First-principles data

1. C4H4N6S5 (P21/c, no. 14): HSE06+D3 mean distance between the S site and its first-shell neighbors 1.708 angstrom
2. Cr3AgS8 (C2/m, no. 12): GGA-PBEsol mean distance between the S site and its first-shell neighbors 2.082 angstrom
3. Ta2NbS4 (Pm, no. 6): r²SCAN mean distance between the S site and its first-shell neighbors 2.539 angstrom
4. C4H10N4S2 (P21/c): HSE06+D3 mean distance between the S site and its first-shell neighbors 1.352 angstrom
5. C6H5FN2S2 (P21/c, no. 14): HSE06+D3 mean distance between the S site and its first-shell neighbors 1.687 angstrom
6. In5BiS9 (Cm, no. 8): r2SCAN+D3(BJ) mean distance between the S site and its first-shell neighbors 2.708 angstrom